Calculated properties

HISS run on Ag4Sn (1 1 0) surface (space group I4/m), 13.8 Å thick finished: calculated band gap = 0.00 eV
TM run on Sr2Rh3Zn (space group R-3m), neutral V_Rh center, 24-atom supercell, elemental reference states (remark: doubtful: it includes the strain energy of another functional's geometry) finished: E_f = 1.23 eV
PBEsol run on ordered Cd0.25Zn0.75O (space group Pm), neutral V_Zn center (site 1 of 6), supercell of 32 atoms (remark: doubtful: the moment doesn't fit the electron count, so bands are partly filled on this k-mesh) finished: net μ_spin per cell = 1.532 Bohr magnetons, largest local spin magnetic moment μ_spin = 0.330 Bohr magnetons
r2SCAN+SOC run on NiHfP2 (space group P4/nmm), neutral P interstitial, 32-atom cell (remark: doubtful: the average over energy may be far from the value at the Fermi level itself, and can even change the other way) finished: near-Fermi-level density of states (DOS, window half-width ≈ 0.4 eV) = 0.375 states/eV per atom
r2SCAN run on Ga6N3P2As (space group C222), S_P center, 1/4 substitution finished: energy of substitution = 0.28 eV
mBEEF run on ZrNbFe2Co2 (space group Imm2) finished: near-Fermi-level density of states (DOS, window half-width ≈ 0.4 eV) = 0.864 states/eV per atom, spin polarization P close to the Fermi level = -19.13 %, largest local spin magnetic moment μ_spin = 2.116 Bohr magnetons
HSE06 run on RbSn2Br5 (space group I4/mcm) finished: atomic volume = 34.8 Å³ per atom
DD-PBE0 run on Ba3ZrTi2O9 (space group Amm2) finished: calculated largest eigenvalue gap in the neighborhood of the Fermi level = 4.524 eV, calculated E_LUMO − E_HOMO = 4.524 eV
r2SCAN run on In3Ga3AsSb5 (space group Cm), neutral V_Ga center (next to 2 As and 2 Sb), supercell of 36 atoms finished: mean outward NN displacement Δr around the defect = -0.170 angstrom, maximum atomic displacement in the host lattice = 0.548 angstrom
r2SCAN run on Na2Cu2CrTe4 (0 1 0) surface (space group C2/m), 5.9 Å thick finished: E_surf = 0.44 J m⁻²
LDA run on Hf3S5Te (space group P3m1), As_S center (site 3 of 5), 1/20 substitution (remark: doubtful: it includes the strain energy of another functional's geometry) finished: energy of substitution = 2.56 eV
LDA run on KYGeS4 (space group P21), neutral V_S center (site 1 of 4), 28-atom supercell, elemental reference states (remark: doubtful: it includes the strain energy of another functional's geometry) finished: E_f = 2.10 eV
r2SCAN run on SrAuSbTe3 (0 1 0) surface (space group P21/m), 6.6 Å thick finished: calculated Eg (direct) = 0.929 eV
r2SCAN run on Ga6AlAs4Sb3 (space group Cm), Bi substituting for Sb (site 3 of 3), 1 in 9 finished: energy of substitution = 0.60 eV
MS-PBEl run on Ir2Zn2B (space group P4/mbm), (100) surface, 11.3 Å film finished: calculated band gap = 0.00 eV
PET-OMat-S (machine-learned potential) run on Mn2Co3Ge (space group P-3m1) finished: wavenumber of the lowest-lying optical phonon at the Brillouin zone centre (negative if imaginary) = 100.1 1/cm